Simulation summary

Calculations on orthorhombic Ti$_{4}$N$_{3}$ in Cmmm, no. 65 (uniaxial [010] strain of -2.25%) with MACE-MPA-0 (machine-learned potential) yield a ΔE vs. the undeformed cell of 5.352 meV atom⁻¹ and a uniaxial stress (tension positive) of -7.090 GPa.
Calculations on orthorhombic silver tetrathiophosphate (Ag$_{3}$PS$_{4}$) in Pmn2$_{1}$, no. 31 (+0.5% (001) biaxial strain) with DFT-LDA yield a ΔE vs. the undeformed cell of 0.363 meV atom⁻¹ and an average in-plane stress (tensile positive) of 0.573 GPa.
With DFT (PBEsol), we obtain for orthorhombic LaMoN$_{3}$ in Pmc2$_{1}$, no. 26 (uniaxial [010] strain of +0.8%) a ΔE vs. the undeformed cell of 0.560 meV atom⁻¹ and a uniaxial stress (tension positive) of 1.730 GPa.
With DFT (PBEsol), we obtain for orthorhombic K$_{2}$TaNbO$_{6}$ in Imm2, no. 44 (-1% (010) biaxial strain) (remark: doubtful: the cell's symmetry or starting geometry may have kept it from a lower structure) a ΔE vs. the undeformed cell of 2.638 meV atom⁻¹.
Calculations on Na2ThAs2 in P-3m1 (+1.2% biaxial strain in the (11-20) plane) with PET-OMat-S (machine-learned potential) yield a ΔE vs. the undeformed cell of 1.888 meV atom⁻¹ and an average in-plane stress (tensile positive) of 0.924 GPa.
With hybrid DFT (HSE06), we obtain for rhombohedral HgInPTe in R3m, no. 160 (+1.5% (10-10) biaxial strain) a ΔE vs. the undeformed cell of 3.973 meV atom⁻¹ and an average in-plane stress (tensile positive) of 1.400 GPa.
Calculations on β1-trinickel silicide (+2.25% [110]/[001] shear strain) with GFN1-xTB (tight binding) yield a ΔE vs. the undeformed cell of 0.439 meV atom⁻¹ and a σ$_{shear}$ of 0.460 GPa.
With hybrid DFT (HSE06), we obtain for tetragonal AgCuZnGeTe$_{4}$ in I-4, no. 82 (+0.75% (001) biaxial strain) a ΔE vs. the undeformed cell of 0.563 meV atom⁻¹ and an average in-plane stress (tensile positive) of 0.418 GPa.
With CHGNet 0.3.0+D3(BJ) (machine-learned potential), we obtain for trigonal MgBe$_{5}$S$_{2}$Te$_{4}$ in P3m1, no. 156 (uniaxial [0001] strain of +1.5%) a ΔE vs. the undeformed cell of 1.343 meV atom⁻¹ and a uniaxial stress (tension positive) of 1.392 GPa.
Calculations on orthorhombic V$_{2}$Al in Cmcm, no. 63 (under biaxial strain of +3% in the (010) plane, other dimensions fixed) with PET-MAD-S 1.6 (machine-learned potential) yield a ΔE vs. the undeformed cell of 21.54 meV atom⁻¹ and an average in-plane stress (tensile positive) of 7.931 GPa.
With DFT (r2SCAN), we obtain for tetragonal NaLi$_{2}$AgI$_{4}$ in I-42m, no. 121 (uniaxial [110] strain of -1.5%) a ΔE vs. the undeformed cell of 0.276 meV atom⁻¹ and a uniaxial stress (tension positive) of -0.167 GPa.
Calculations on cubic calcium fluoride (CaF$_{2}$) in Fm-3m, no. 225 (uniaxial [111] strain of -0.75%) with DFT-LDA yield a ΔE vs. the undeformed cell of 0.237 meV atom⁻¹ and a uniaxial stress (tension positive) of -0.794 GPa.